Computed values

According to r²SCAN, La3YCo2In2 (space group Cm) has a mean bond length at the La site for 2-fold coordination of 2.602 angstrom and a mean bond length at the Y site for 2-fold coordination of 2.836 angstrom.
At the SOGGA level, a Ga atom occupying a Si lattice site (3-fold site) in CeCoSi2 (space group Cmcm) (1/16 substitution) (remark: doubtful: the result may have an error that comes from the set-up or the analysis) shows a density of electronic states g(E) within roughly 0.4 eV on either side of the Fermi level of 1.167 states/eV per atom.
According to r²SCAN+rVV10, Co2PdNi3 (space group C2/m) has a density of electronic states g(E) within roughly 0.2 eV on either side of the Fermi level of 0.942 states/eV per atom, a spin polarization near the Fermi level of -72.30 % and a largest local magnetic moment (spin contribution) of 2.020 μB.
At the r²SCAN level, a Hf atom occupying a Cd lattice site in ilmenite CdSnO3 (space group R-3) (1/8 substitution) shows a unit cell dimension a of 5.530 angstrom, a unit-cell parameter c of 14.99 angstrom, an average distance from the dopant site to its 6 nearest neighbors of 2.134 angstrom and a relative change in volume per atom of 0.927 %.
According to DD-r²SCANH, HfGeSi2O8 (space group Cmm2) has a calculated largest E_g near the Fermi energy of 6.032 eV and a calculated energy of the lowest unoccupied state relative to the highest occupied state of 6.032 eV.
According to HSE, Ta6Nb2CN3 (space group P2/m) has a density of electronic states g(E) within roughly 0.4 eV on either side of the Fermi level of 0.330 states/eV per atom.
According to TASK, the (010) ordered BaSe0.5Te0.5 surface (space group Pmmn) (film thickness 10.2 Å) has a calculated lowest direct band-gap energy E_dir of 3.094 eV.
According to HSE12, an Al atom occupying a Cd lattice site in CsCdBiBr6 (space group P312) (1/6 substitution) has a calculated largest E_g near the Fermi energy of 3.508 eV, a net μ_spin per cell of 1 μB and a largest local magnetic moment (spin contribution) of 0.145 μB.